Computed values

Task: estimate the r2SCAN meta-GGA result for hexagonal MoNiP2 (No. 194).
Answer: spin polarisation of the current, negative for the minority spin 0.0 %

Task: estimate the r2SCAN meta-GGA result for trigonal InNTiZr (No. 164).
Answer: spin polarisation of the current, negative for the minority spin 0.0 %, lowest plasma frequency of any direction 2.19 eV, highest plasma frequency of any direction 3.14 eV, resistivity times mean free path 23.7 10⁻¹⁶ Ω m², resistivity times mean free path, along the best axis 19.3 10⁻¹⁶ Ω m² and resistivity times mean free path, along the worst axis 42.9 10⁻¹⁶ Ω m²

Task: estimate the DFT (PBE) result for orthorhombic GeNiSi2Zr (No. 65).
Answer: spin polarisation of the current, negative for the minority spin 0.0 %

Q: What does r2SCAN meta-GGA give for orthorhombic Cu2MgY2 (No. 65)?
A: The spin polarisation of the current, negative for the minority spin is 0.0 %.

Task: estimate the r2SCAN meta-GGA result for tetragonal BaBi2Pd2 (No. 129).
Answer: spin polarisation of the current, negative for the minority spin 0.0 %, lowest plasma frequency of any direction 1.77 eV, highest plasma frequency of any direction 4.67 eV, resistivity times mean free path 18.3 10⁻¹⁶ Ω m², resistivity times mean free path, along the best axis 13.3 10⁻¹⁶ Ω m² and resistivity times mean free path, along the worst axis 69.9 10⁻¹⁶ Ω m²

Q: What does r2SCAN meta-GGA give for orthorhombic PtW (No. 51)?
A: The spin polarisation of the current, negative for the minority spin is 0.0 %.

Task: estimate the r2SCAN+rVV10 result for hexagonal Al2ILa2 (No. 187).
Answer: spin polarisation of the current, negative for the minority spin 0.0 %

Q: What does r2SCAN+rVV10 give for Li9Al4 (C2/m)?
A: The spin polarisation of the current, negative for the minority spin is 0.0 %, the root-mean-square Fermi velocity is 6.95 10⁵ m/s, the lowest plasma frequency of any direction is 3.47 eV, the resistivity times mean free path is 21.6 10⁻¹⁶ Ω m², the resistivity times mean free path, along the best axis is 16.3 10⁻¹⁶ Ω m² and the resistivity times mean free path, along the worst axis is 28.8 10⁻¹⁶ Ω m².

Q: What does r2SCAN+rVV10 give for triclinic TaTe6Zr (No. 2)?
A: The spin polarisation of the current, negative for the minority spin is 0.0 %, the root-mean-square Fermi velocity is 9.34 10⁵ m/s, the lowest plasma frequency of any direction is 1.19 eV, the resistivity times mean free path is 28.7 10⁻¹⁶ Ω m², the resistivity times mean free path, along the best axis is 12.3 10⁻¹⁶ Ω m² and the resistivity times mean free path, along the worst axis is 153.7 10⁻¹⁶ Ω m².

Q: What does r2SCAN meta-GGA give for orthorhombic B2IrY (No. 62)?
A: The spin polarisation of the current, negative for the minority spin is 0.0 %, the lowest plasma frequency of any direction is 1.06 eV, the highest plasma frequency of any direction is 1.59 eV, the resistivity times mean free path is 85.4 10⁻¹⁶ Ω m², the resistivity times mean free path, along the best axis is 59.0 10⁻¹⁶ Ω m² and the resistivity times mean free path, along the worst axis is 129.3 10⁻¹⁶ Ω m².

Q: What does r2SCAN+rVV10 give for rhombohedral Ni2SbTe2 (No. 166)?
A: The spin polarisation of the current, negative for the minority spin is 0.0 %, the root-mean-square Fermi velocity is 6.24 10⁵ m/s, the lowest plasma frequency of any direction is 5.33 eV, the resistivity times mean free path is 8.8 10⁻¹⁶ Ω m², the resistivity times mean free path, along the best axis is 8.0 10⁻¹⁶ Ω m² and the resistivity times mean free path, along the worst axis is 10.7 10⁻¹⁶ Ω m².

Q: What does DFT (PBE) give for orthorhombic Ge2YZr (No. 38)?
A: The spin polarisation of the current, negative for the minority spin is 0.0 %.

Q: What does r2SCAN+rVV10 give for tetragonal AlH4Th2 (No. 140)?
A: The spin polarisation of the current, negative for the minority spin is 0.0 %, the root-mean-square Fermi velocity is 5.50 10⁵ m/s, the lowest plasma frequency of any direction is 3.01 eV, the resistivity times mean free path is 24.9 10⁻¹⁶ Ω m², the resistivity times mean free path, along the best axis is 18.4 10⁻¹⁶ Ω m² and the resistivity times mean free path, along the worst axis is 30.2 10⁻¹⁶ Ω m².

Task: estimate the r2SCAN meta-GGA result for tetragonal In2NaSn (No. 123).
Answer: spin polarisation of the current, negative for the minority spin 0.0 %

Q: What does r2SCAN meta-GGA give for W2Tc2Al11 (P-1)?
A: The spin polarisation of the current, negative for the minority spin is 0.0 %, the lowest plasma frequency of any direction is 1.27 eV, the highest plasma frequency of any direction is 2.57 eV, the resistivity times mean free path is 59.7 10⁻¹⁶ Ω m², the resistivity times mean free path, along the best axis is 35.3 10⁻¹⁶ Ω m² and the resistivity times mean free path, along the worst axis is 102.2 10⁻¹⁶ Ω m².

Q: What does r2SCAN meta-GGA give for monoclinic Ni2P2ScTi (No. 11)?
A: The spin polarisation of the current, negative for the minority spin is 3 %, the lowest plasma frequency of any direction is 1.39 eV, the highest plasma frequency of any direction is 2.09 eV, the resistivity times mean free path is 33.2 10⁻¹⁶ Ω m², the resistivity times mean free path, along the best axis is 26.0 10⁻¹⁶ Ω m² and the resistivity times mean free path, along the worst axis is 53.5 10⁻¹⁶ Ω m².